At the r2SCAN+rVV10 level, K3Dy3PaS8 (R-3m, no. 166) shows a formation energy per atom of -2.13 eV/atom. According to hybrid DFT (HSE06), TiGeO3 (R-3, no. 148) has a calculated electronic band gap of 1.84 eV. At the r2SCAN+U level, Ni3Sb(PO4)4 (Pm) shows a logarithmic volume derivative of the magnetic moment of 0.39 and a bulk modulus of 66.0 GPa. At the r2SCAN+rVV10 level, Y8Ge3Te5 (R-3m, no. 166) shows a principal component of the electric field gradient at the germanium site of -0.88 ×10²¹ V/m², an asymmetry parameter η of the Ge EFG tensor of 0.75, an absolute value of the nuclear quadrupole coupling constant of germanium of 4.19 MHz and a highest pure quadrupole resonance frequency of germanium of 0.665 MHz. According to DFT (r2SCAN), Sc3P2S (P-3m1) has a CIE L* of 63, a redness (a*) of 2, a CIELAB b* of -4 and a C* of 4. At the r2SCAN+rVV10 level, Y2CuInTe4 (Cmcm, no. 63) shows an electron effective mass along a of 0.23 m0, a b-axis electron effective mass of 0.70 m0 and a c-axis electron effective mass of 14 m0. At the DFT (r2SCAN) level, Ca8P5Se (I-4, no. 82) shows a nearest-neighbour Ca–P distance of 2.87 Å and a nearest-neighbour Ca–Se distance of 2.94 Å. At the r2SCAN+rVV10 level, SrCaSeS (R3m, no. 160) shows a Pugh's ratio B/G of 1.49, a speed of sound (longitudinal) of 5.23 km/s, a S-wave velocity VS of 3.11 km/s, an average speed of sound of 3.44 km/s, a Debye temperature θD of 344 K and a minimal lattice thermal conductivity (k_min) of 0.72 W/mK. At the DFT (r2SCAN) level, YZr6Sn4 (R-3m, no. 166) shows a real part ε1 of the complex permittivity for 633 nm light of 3.1 and an absorptive part ε2 of the complex permittivity for 633 nm light of 16. According to DFT (r2SCAN), Y2AuGa7 (P4mm, no. 99) has a density of states at the Fermi energy of 0.20 per eV per atom. At the r2SCAN+rVV10 level, C2H18F6N8O2Si (P-1) shows an electron effective mass at 5° from [01−1] of 0.69 m0, an electron effective mass at 8° from [011] of 0.79 m0 and an electron m* at 4° relative to the a axis of 1.1 m0. At the DFT (r2SCAN) level, Li2Sc2PdPtAl2 (P-4m2, no. 115) shows a CIE L* of 74, a redness (a*) of 7, a CIELAB b* of -3 and a C* of 8.